DFT results

| Compound | System | Method | Remark | Result |
|---|---|---|---|---|
| V_O filled by two H in low-density amorphous InGaZnO4 (mass density 5.53 g/cm³) | average over sites | r2SCAN + transition-state theory | a learned potential made the glass; not checked against measurements | log10(k/s⁻¹) of the lowest-barrier metal-to-metal H hop at 100 °C, q = 0 1.1; log10(k/s⁻¹) of the lowest-barrier metal-to-metal H hop at 250 °C, q = 0 4.5; log10(k/s⁻¹) of the lowest-barrier metal-to-metal H hop at 400 °C, q = 0 6.4 |
| H3PO4-promoted Si–N hydrolysis of the silicon nitride model cluster Si(NHSiH3)(NH2)2-NH2 in water | 3 additional explicit H₂O, etchant at 1 mol L⁻¹, associative reaction path | ωB97M-V/SMD//B3LYP-D4 | this method missed its lab check; ωB97M-V's Si-N barriers are far below those from measured etch rates | gas-phase electronic contribution to ΔG‡ at 25 °C -40.8 kJ/mol; continuum solvation component of the Gibbs free energy barrier at 25 °C 81.4 kJ/mol; zero-point component ΔE_ZPE of the Gibbs activation energy at 25 °C -11.9 kJ/mol; ΔH‡_thermal (25 °C, excl. ZPE) 1.4 kJ/mol; entropic barrier −TΔS‡ at 25 °C -3.1 kJ/mol |